Calculated properties

- OH⁻-induced Si-Si cleavage in water of the SiH2-SiH2 linkage in the cyclic a-Si model cluster SiH2(SiH2)3, 3 additional explicit water molecules, 1 M etchant, direct pathway without adduct formation: r²SCAN-D4/SMD//B3LYP-D4 (remark: this method missed its lab check; the change with temperature is unreliable) lg(k/s⁻¹) per bond from Eyring theory at 80 °C and c(etchant) = 1 mol/L 3.9
- anosovite-type Ta3N5, Mo_i: r²SCAN (remark: the spin is unsure; a lower state may be missing) unpaired-electron count n_unp at a net charge of +6 0.0, unpaired-electron count n_unp at a net charge of +5 1, unpaired-electron count n_unp at a net charge of +4 2, unpaired-electron count n_unp at a net charge of +2 0.0, unpaired-electron count n_unp at a net charge of 0 0.0, Mo local moment for q = +5 (PAW sphere) 0.79 Bohr magnetons
- non-crystalline InGaZnO4 formed by cooling at 270 kelvin per picosecond, O atom (bonded to 3 In at 2.06 to 2.12 Å), quenched, defect-free, sample ID 6: LAK on r²SCAN geometries (remark: such values missed their lab check; a learned potential made the glass) ¹⁷O quadrupolar coupling constant C_Q 3.69 MHz
- perovskite CaTiO3 with 1 Mg for Ti and 2 Ta for Ti in 8 formula units, lowest arrangement found, stress-free, space group P1, pseudocubic axes a ≤ b ≤ c, single domain at 0 K and fixed strain: r²SCAN+rVV10 with PBEsol's Born charges and ε∞ (remark: this method missed its lab check; seems to include a switch that may be irreversible; the cell is polar, so this may be a frozen ferroelectric's response; r2SCAN+rVV10 overestimates undoped CaTiO3's permittivity) εr along b between E = −1 and +1 MV/cm 122, P_ind along b (E = 1 MV/cm, stiffer sense) 8.74 μC/cm², ESD at 1 MV/cm along b (stiffer bias polarity) 3.78 J/cm³, P_ind along b at 1 MV/cm (softer field polarity) 12.69 μC/cm², dielectric energy density at 1 MV/cm applied in the more easily polarised sense of the b axis 3.93 J/cm³